Computed values

ωB97M-V/SMD//B3LYP-D4 run on OH⁻-mediated Si–O bond scission in the SiO2 model cluster Si(OH)3-OSi(OH)3 in water, associative attack at 1 molar etchant, with 6 more water molecules included explicitly (remark: this method missed its lab check; the change with temperature is unreliable) finished: Gibbs energy barrier at 80 °C (largest rise from the reactants or any minimum reached first) = 59.4 kJ/mol, log10 of the Eyring rate per bond in s⁻¹ (80 °C, 1 mol/L of etchant) = 4.1
r2SCAN with HSE06 band edges run on diamond cubic elemental silicon (Fd-3m, cubic), Co substitutional (remark: less sure for a partly filled d or f shell; this method missed its lab check) finished: transition level above valence band (+1/0) = 0.33 eV, transition level below conduction band (+1/0) = 0.81 eV, transition level above valence band (0/-1) = 0.96 eV, transition level below conduction band (0/-1) = 0.19 eV [observed: Si (Fd-3m): defect level above the valence band = 0.41 eV (single crystal, for Co, donor, substitutional, one of two donor levels), defect level above the valence band = 0.41 eV (for Co, donor, substitutional), defect level above the valence band = 0.39 eV (for Co, acceptor), defect level below the conduction band = 0.53 eV (for Co, acceptor, atomic configuration uncertain, Hall effect or DLTS)]
DFT-r2SCAN run on an extra Fe atom in amorphous SiO2, charge +1, mean over cells (remark: this method missed its lab check; a learned potential made the glass) finished: barrier to migrate 10 Å from its lowest site = 0.64 eV
ωB97X-D3(BJ) run on gaseous Sc(SiHCl2)Cl2 finished: dipole moment = 1.93 D
DFT-r2SCAN run on amorphous gallium-zinc oxide (2:1 Ga:Zn), Ga atom (bonded to 4 O; 3.64 Å from the defect) at an O vacancy (charge 0; the missing O was bonded to 2 Ga and 2 Zn; nearest metals Ga at 1.4 Å, Ga at 1.6 Å, Zn at 2.1 Å, Zn at 2.6 Å and Ga at 3.4 Å) (remark: such values missed their lab check; a learned potential made the glass) finished: quadrupole coupling C_Q of ⁷¹Ga = 17.4 MHz, field-gradient asymmetry η = 0.59
r2SCAN+rVV10 run on TiN(111), with a full layer of O in the places of the next N, and H on one O in three, carrying the product of O-H* + MoO2Cl2 → O-MoO2Cl* + HCl, reaction MoO2Cl* + H2 → MoHO2* + HCl, surface cell area 0.93 nm² (remark: a structure isn't fully relaxed) finished: Bader charge of the reacting Mo atom at the transition state = 2.36 e, Bader charge of the reacting Cl atom at the transition state = -0.32 e
B3LYP-D4/C-PCM with no outer waters run on [PbCl4(H2O)]2- (solvent: water), roughly square pyramidal, singlet finished: highest harmonic wavenumber = 3563 cm-1
harmonic transition-state theory on rev-vdW-DF2 run on scission of C2H2* into CHC* and H* on the (100) face of the δ phase of Ni2Si terminated by Ni (axes b < a < c) (remark: this method missed its lab check on barriers) finished: log10 of the forward rate constant in s⁻¹ (200 °C) = 3.8, log10 of the forward rate constant in s⁻¹ (300 °C) = 5.5, log10 of the forward rate constant in s⁻¹ (400 °C) = 6.8, log10 of the backward rate constant in s⁻¹ (300 °C, per site at unit coverages) = 7.9, log10 of the reaction probability per collision from the gas (300 °C) = 0.0
HSE06 on r2SCAN geometries run on a-In–Ga–Zn–O with cation ratio In:Ga:Zn = 1:1:4, O atom (bonded to 3 In and 1 Zn; 3.75 Å from the defect) at interstitial H (charge -1; as a hydroxyl; nearest metals Ga at 2.5 Å, In at 2.5 Å, In at 2.6 Å, In at 2.7 Å and Zn at 2.8 Å) (remark: such values missed their lab check; a learned potential made the glass; it may ionize in a larger cell; metals trap two of the electrons, and in HSE06 such forms are almost never as stable as charge +1; includes a lasting rearrangement of the glass) finished: quadrupole coupling C_Q of ¹⁷O = -2.15 MHz
PBE0-D3(BJ)//ωB97X-D3(BJ) run on gas-phase dissociative ionization e⁻ + AlCl(NHtBu) → AlCl⁺ + NHtBu + 2 e⁻ (remark: not checked against measurements) finished: thermochemical threshold energy at 0 K = 11.40 eV
ωB97M(2)//PBE0-D3(BJ) run on the gas-phase reaction VCl3(SMe) → VCl3 + SMe (remark: not checked against measurements) finished: bond dissociation enthalpy at 298 K = 250.5 kJ/mol
DFT-HSE06 run on m-hafnium(IV) oxide, S on the O site, charge +3, spin 1/2, on the O site with 3 Hf at a mean 2.08 Å, about C1 symmetry, nucleus: Hf with 7 O at 2.09 to 2.25 Å and 1 S at 2.61 Å, 2.61 Å from the atom with the most spin (remark: this charge is never the stable one; the isotropic part lacks core polarization) finished: isotropic ¹⁷⁷Hf hyperfine coupling a = -9.89 MHz, axial ¹⁷⁷Hf hyperfine coupling b (A∥ = a + 2b) = 0.59 MHz
r2SCAN with semicore states run on a-In–Ga–Zn–O with cation ratio In:Ga:Zn = 2:2:1, O atom (bonded to 3 In and 1 Zn at 1.96 to 2.19 Å), defect-free quenched configuration #3 (remark: such values missed their lab check; a learned potential made the glass) finished: quadrupole coupling C_Q of ¹⁷O = 2.66 MHz
r2SCAN+rVV10 run on coincidence interface of B20 CoSi(001) with O-terminated α-quartz SiO2(0001), 8:7 supercell match, relative rotation 0°, with the strain (2.9% and 1.8%) applied to SiO2 (remark: not checked against measurements; an idealized interface; a lower structure may exist; the partner has distorted; the bare oxygen-rich face may have a lower form; the interface was relaxed in a higher electronic state; its electronic or magnetic state is unsure) finished: work of cleaving inside the CoSi, leaving its interfacial layer attached = 3.73 J/m²
ωB97M-V/SMD//B3LYP-D4 run on aqueous cleavage of the Ti-N bond of Ti(NH2)3-NHTi(NH2)3 (a cluster model of a nitrogen-rich nitride of Ti) by acid hydrolysis with H3O⁺, 3 extra explicit H2O, [etchant] = 1 M, hydrolysis pathway (remark: this method missed its lab check; the metal has fewer neighbors than in many solids, so may react far more easily than its film; the metal may hold too few waters; ωB97M-V's barriers on metals are below measured ones; forms with a further bridge, which can be much lower, were left out) finished: Gibbs energy barrier at 25 °C (largest rise from the reactants or any minimum reached first) = 50.3 kJ/mol, log10 of the Eyring rate per bond in s⁻¹ (25 °C, 1 mol/L of etchant) = 4.0
LAK on r2SCAN geometries run on amorphous In-Zn oxide (In:Zn = 1:5), O atom (bonded to 3 In and 1 Zn at 2.14 to 2.26 Å), defect-free, quenched sample 2 (remark: such values missed their lab check; a learned potential made the glass) finished: quadrupole coupling C_Q of ¹⁷O = 3.14 MHz
scalar-relativistic r2SCAN run on isolated neutral O–Ga atom pair, most stable electronic state found, plus sign indicates excess positive charge on the Ga side finished: dipole moment (0.125 Å apart) = 3.58 D, dipole moment (0.15 Å apart) = 3.28 D, dipole moment (0.2 Å apart) = -3.06 D, dipole moment (0.25 Å apart) = -2.16 D, dipole moment (0.3 Å apart) = 0.27 D, dipole moment (0.35 Å apart) = 1.50 D
rev-vdW-DF2 run on Al(N(CH3)2)Br2(ad) dissociation to AlBr2(ad) + N(CH3)2(ad) over Al3Ta(110) (Al termination) finished: Al-N distance in the transition state (breaking bond) = 2.95 Å, magnitude of the transition state's imaginary frequency (rigid slab) = 180 cm-1, net Bader charge on the adsorbate in the transition state = -1.18 e, zero-point correction to the forward barrier = -0.05 eV
PBEsol ΔSCF on HSE06 geometries run on Si3N4 on (001)-oriented Si, Si atom (bonded to 4 Si at 2.29 to 2.45 Å; 3.3 Å from the defect's centre; 2.6 Å into the Si from the interface) at an N dangling bond (backed by two Si) (charge -1; 0.3 Å into the amorphous Si3N4 from the interface) in a stack (remark: atoms' shifts narrowly missed their lab check; one small model of the interface; the frozen core made Si's shifts 12% too large in test molecules) finished: core-level Si 2p binding-energy shift (relative to the mean line inside the Si without the defect) = -0.52 eV, initial-state part of the Si 2p shift (relative to the mean line inside the Si without the defect) = -0.58 eV, final-state (screening) part of the Si 2p shift (relative to the mean line inside the Si without the defect) = 0.06 eV
DFT-PBEsol run on perovskite SrTiO3 with 6 Ti replaced by Sn in a supercell of 8 formula units, 1 SQS cell, stress = 0 (remark: not checked against measurements) finished: energy relative to 0.25 perovskite SrTiO3 + 0.75 perovskite SrSnO3 = 30.3 meV per formula unit
RPBE run on single adatom of Ru on the W(110) substrate capped with one pseudomorphic Au layer (remark: the same calculation in r2SCAN+rVV10 missed its lab check on metal adatoms; the added element's arrangement is assumed) finished: adsorption energy from the free atom (negative if bound) = -2.806 eV
DFT-PBEsol run on BaAl2Si2 (Cmcm, orthorhombic), at the r2SCAN equilibrium geometry, lattice constants ordered a < c < b finished: ballistic conductance per area (across the (001) plane) = 0.142 ×10¹⁵ S/m², ballistic conductance per area (across the (100) plane) = 0.183 ×10¹⁵ S/m², ballistic conductance per area (across the (010) plane) = 0.151 ×10¹⁵ S/m², ballistic conductance per area (across the (110) plane) = 0.179 ×10¹⁵ S/m², ballistic conductance per area (across the (101) plane) = 0.179 ×10¹⁵ S/m², ballistic conductance per area (across the (011) plane) = 0.145 ×10¹⁵ S/m²
LAK on r2SCAN geometries run on a-In–Ga–Zn–O with cation ratio In:Ga:Zn = 4:1:1, O atom (bonded to 4 In at 2.12 to 2.30 Å), defect-free quenched configuration #4 (remark: such values missed their lab check; a learned potential made the glass) finished: quadrupole coupling C_Q of ¹⁷O = -1.36 MHz
rev-vdW-DF2//r2SCAN+rVV10 run on bare NiSi(010), in the setting Pnma, whose b is the shortest axis, etch step HCl(g) → Cl (on 2 Ni) + H (on 1 Si) (HCl breaking its H-Cl bond), 1.13 nm² cell (remark: not checked against measurements; the surface is metastable, as it has a lower form) finished: activation barrier (from the adsorbed state) = 0.00 eV, transition-state energy (relative to the separated reactants) = -0.32 eV, reverse barrier = 1.06 eV, overall barrier (largest rise from any state to a later one) = 0.00 eV
DFT-r2SCAN run on Rh (elemental rhodium) (Fm-3m, cubic), suspended (100)-oriented film, 0.76 nm in thickness,, 4 atomic planes, ordered array of 6.9 O adatoms per nm² on the upper surface, at 300 K, current flow in the [001] direction (remark: not checked against measurements) finished: ballistic conductance per width = 14.2 G₀/nm, ballistic conductance per cross-sectional area = 1.45 ×10¹⁵ S/m², ratio to the bulk's ballistic conductance per area = 0.608, ratio to the bulk's conductivity (at the same constant relaxation time) = 0.347
r2SCAN+rVV10 run on β-phase Si3N4 (0001) surface functionalized with OH at 6.0 groups/nm² and NH at 6.0 groups/nm², etch step (*N)2(*NH)SiF + HF(g) → (*N)(*NH)SiF2 + *NH (HF breaking the Si-N back bond (to *N)), cell area 1.50 nm² (remark: the surface is metastable, as it has a lower form) finished: change in the cell's outward dipole (with the products adsorbed, from the surface before the step) = 0.26 e Å
HSE06-D3(BJ)//r2SCAN+rVV10 run on a-Al2O3 slab with 7.2 surface OH per nm², reaction TiCl4 → TiCl3* + Cl*, surface cell area 1.11 nm² (remark: not checked against measurements; one patch of a glass that a learned potential made; other bonds change too; the slab has a lower form) finished: reaction energy (from the separated reactants to the adsorbed products) = -1.49 eV
harmonic transition-state theory on RPBE//rev-vdW-DF2 run on surface reaction SiI2N(C(CH3)(NCH3))(CH3)(ads) → Me-amd(ads) + SiI2(ads) on RuSi(110) (CsCl structure type, Ru/Si termination), Me-amd: N,N'-dimethylacetamidinate (remark: further bonds break past the saddle) finished: log10 of the forward rate constant in s⁻¹ (200 °C) = 6.5, log10 of the forward rate constant in s⁻¹ (300 °C) = 7.6, log10 of the forward rate constant in s⁻¹ (400 °C) = 8.3, log10 of the backward rate constant in s⁻¹ (300 °C, per site at unit coverages) = 10.9
ωB97M-V//ωB97X-D3(BJ) run on gas-phase dissociative ionization e⁻ + borazine → H5B3N3 (SMILES [B]1NBNBN1) + H⁺ + 2 e⁻ (remark: not checked against measurements) finished: thermochemical threshold energy at 0 K = 18.11 eV
r2SCAN ΔSCF run on amorphous Al2O3 between W(110) electrodes with 6.2 more O per nm², added O atom (bonded to 6 W at 1.95 to 2.63 Å; 3.3 Å into the electrode from the electrode's outer plane) at interstitial O (3.3 Å into the electrode from the electrode's outer plane) in a stack (remark: atoms' shifts narrowly missed their lab check; one small model of the interface; the stack has a lower, rebuilt form) finished: core-level O 1s binding energy (from the Fermi level, calibrated to one measured line) = 532.11 eV
ωB97M-V//ωB97X-D3(BJ) run on dissociative (e,2e) reaction of gas-phase CClI2 leading to neutral CI2 and the Cl⁺ ion (remark: not checked against measurements) finished: thermochemical threshold energy at 0 K = 16.16 eV
HSE06 on r2SCAN geometries run on amorphous InGaZnO4 of low density (4.75 g/cm³), O atom (bonded to 1 In, 1 Ga and 1 Zn; to 1 In, 1 Ga and 2 Zn without the defect; 2.65 Å from the defect) at an O vacancy holding one H (charge +1; as H on metal; the missing O was bonded to 1 In, 1 Ga and 1 Zn; nearest metals In at 2.0 Å, Zn at 2.0 Å, Ga at 3.4 Å, In at 3.6 Å and Zn at 4.1 Å) (remark: such values missed their lab check; a learned potential made the glass; the sign means little, as η is near 1) finished: quadrupole coupling C_Q of ¹⁷O = -3.50 MHz